Calculated properties

Within r²SCAN, Pt substituting for Ni (PtNi) in MnFePdNi (P3m1) (11.1% Pt substitution) is found to have an electronic density of states near the Fermi level (within about 0.4 eV) of 0.618 states/eV per atom, a spin polarisation near the Fermi level of -35.81 % and a largest atomic spin magnetic moment of 3.383 Bohr magnetons.
Cr substituting for W (CrW) in WTi2SiC4 (P3m1) (on 1 of 4 sublattice sites) was studied in PBEsol (remark: doubtful: the average over energy may be far from the value at the Fermi level itself, and can even change the other way), where its electronic density of states near the Fermi level (within about 0.4 eV) equals 0.281 states/eV per atom and its spin polarisation near the Fermi level equals 9.19 %.
Within LDA, Se substituting for Te (site 1 of 3) in Sn5Te6 (C2/m) (1 in 18) is found to have an electronic density of states near the Fermi level (within about 0.4 eV) of 0.516 states/eV per atom.
Co6NiCu3 (P3m1) was studied in HSE03, where its electronic density of states near the Fermi level (within about 0.4 eV) equals 0.377 states/eV per atom, its spin polarisation near the Fermi level equals -36.67 % and its largest atomic spin magnetic moment equals 2.146 Bohr magnetons.
Nb substituting for Zr (NbZr) in ZrPdAs (P31m) (on 1 of 9 sublattice sites) was studied in HSE06, where its electronic density of states near the Fermi level (within about 0.4 eV) equals 0.453 states/eV per atom.
Within N12, Ag substituting for Pt (AgPt) (8-fold site) in YPt3As (I4mm) (on 1 of 15 sublattice sites) is found to have an electronic density of states near the Fermi level (within about 0.4 eV) of 0.482 states/eV per atom.
Within r2SCAN+D3(BJ), Sn4S5SeTe2 (Pm) is found to have an electronic density of states near the Fermi level (within about 0.4 eV) of 0.190 states/eV per atom.
N substituting for C in rock-salt NbC (Fm-3m) (25% N) was studied in LDA, where its electronic density of states near the Fermi level (within about 0.4 eV) equals 0.386 states/eV per atom.
Within r²SCAN, Zn substituting for Cu in Sr3Cu2Ga7 (C2/m) (1 in 6) is found to have an electronic density of states near the Fermi level (within about 0.4 eV) of 0.347 states/eV per atom.
Pd substituting for Ni (12-fold site) in MgNi3 (P-4m2) (11.1% Pd) was studied in SCAN, where its electronic density of states near the Fermi level (within about 0.4 eV) equals 1.051 states/eV per atom.
Within HSE06, Y6Rh5Pd (Cmmm) is found to have an electronic density of states near the Fermi level (within about 0.4 eV) of 0.410 states/eV per atom.
Co6AgCu (C2/m) was studied in PBEsol, where its electronic density of states near the Fermi level (within about 0.4 eV) equals 1.181 states/eV per atom, its spin polarisation near the Fermi level equals -72.56 % and its largest atomic spin magnetic moment equals 1.721 Bohr magnetons.
Within BLYP, Cl substituting for O (site 3 of 3) in Ru2O5 (C2/c) (1 in 20) is found to have an electronic density of states near the Fermi level (within about 0.4 eV) of 0.663 states/eV per atom.
A neutral Au antisite on the Ge site (AuGe) (next to 4 Au and 4 Zr) in ZrAuGe2 (C2/m) (simulation box of 32 atoms) was studied in r²SCAN, where its electronic density of states near the Fermi level (within about 0.4 eV) equals 0.399 states/eV per atom.
Within HSE06, a neutral Cu-on-Ni antisite in Ni2Cu7 (P-62m) (27-atom cell) is found to have an electronic density of states near the Fermi level (within about 0.4 eV) of 0.302 states/eV per atom.
Ga3AlN3As (Pm) was studied in PBEsol, where its electronic density of states near the Fermi level (within about 0.4 eV) equals 0.057 states/eV per atom.